| Crystal | Space group | System | Theory | Remark | Result |
|---|---|---|---|---|---|
| wurtzite InN | P63mc | interstitial Ru | HSE06 hybrid DFT | an unsure finite-size correction; a lower state may be missing; this method missed its lab check on levels | ZPL position for hole capture by a center of charge +2 0.36 eV; E_rel (h⁺ capture at q = +2) 0.66 eV; ⟨ħω⟩ (h⁺ capture, initial q = +2) 37 meV; classical hole capture barrier (q = +2) 0.03 eV |
| rutile SnO2 | P42/mnm | Al on Sn's site | DD-RSH-CAM | this method missed its lab check on levels | 0–0 transition energy for electron capture starting from charge state 0 2.12 eV; Franck–Condon shift for electron capture at charge 0 1.44 eV; ⟨ħω⟩ (e⁻ capture, initial q = 0) 56 meV; lower bound on the Huang–Rhys factor S for electron capture in charge state 0 25.5; classical electron capture barrier for charge state 0 0.08 eV |
| 4H-CSi | - | Nb_C, at the 2a Wyckoff position with 4 Si nearest neighbours, average distance 1.89 Å | r²SCAN with HSE06 band edges | - | 0–0 transition energy for electron capture starting from charge state +2 1.72 eV; Franck–Condon shift for electron capture at charge +2 0.27 eV; ⟨ħω⟩ (e⁻ capture, initial q = +2) 77 meV; lower bound on the Huang–Rhys factor S for electron capture in charge state +2 3.5; classical electron capture barrier for charge state +2 1.93 eV; PL band width W(300 K) for electron capture by the +2 state 0.36 eV |
| hafnium zirconium oxide (HfZrO₄) | No. 2 | Au_Hf, ordered phase of the alloy | DD-RSH-CAM | - | ZPL position for hole capture by a center of charge -2 3.78 eV; E_rel (h⁺ capture at q = -2) 1.38 eV; ⟨ħω⟩ (h⁺ capture, initial q = -2) 66 meV; S (Huang–Rhys, lower bound) for h⁺ capture at q = -2 21.0; classical hole capture barrier (q = -2) 1.05 eV; vertical emission energy for radiative hole capture by the -2 state 2.40 eV |
| N₂OSi₂ | No. 36 | Zn_Si | r²SCAN with HSE06 band edges + a polaron self-interaction correction | an unsure finite-size correction | 0–0 transition energy for electron capture starting from charge state -1 4.05 eV; Franck–Condon shift for electron capture at charge -1 0.87 eV; ⟨ħω⟩ (e⁻ capture, initial q = -1) 99 meV; lower bound on the Huang–Rhys factor S for electron capture in charge state -1 8.8; classical electron capture barrier for charge state -1 2.89 eV; PL band width W(300 K) for electron capture by the -1 state 0.71 eV |
| zinc-blende GeSi | - | Crᵢ | r²SCAN with HSE06 band edges | a lower state may be missing | ZPL position for hole capture by a center of charge 0 0.93 eV |
| m-HfO₂ | - | Naᵢ | HSE06 hybrid DFT | a lower state may be missing; the carriers may be the host's own; this method missed its lab check on levels | ZPL position for hole capture by a center of charge 0 5.42 eV; E_rel (h⁺ capture at q = 0) 0.94 eV; ⟨ħω⟩ (h⁺ capture, initial q = 0) 65 meV; S (Huang–Rhys, lower bound) for h⁺ capture at q = 0 14.5; classical hole capture barrier (q = 0) 5.34 eV; vertical emission energy for radiative hole capture by the 0 state 4.48 eV |
| baddeleyite (O₂Zr) | - | Ba_Zr | r²SCAN with HSE06 band edges + a polaron self-interaction correction | - | 0–0 transition energy for electron capture starting from charge state -1 3.61 eV; Franck–Condon shift for electron capture at charge -1 1.28 eV; ⟨ħω⟩ (e⁻ capture, initial q = -1) 71 meV; lower bound on the Huang–Rhys factor S for electron capture in charge state -1 18.2; classical electron capture barrier for charge state -1 1.05 eV; PL band width W(300 K) for electron capture by the -1 state 0.76 eV |